Simulation summary

RbNb₂O₄ in Amm2, face: (1 0 0), rich: Rb by r2SCAN -> surface energy of the lowest termination of (100) at the Rb-rich limit 0.41 J/m², work function of the lowest termination of (100) at the Rb-rich limit 1.38 eV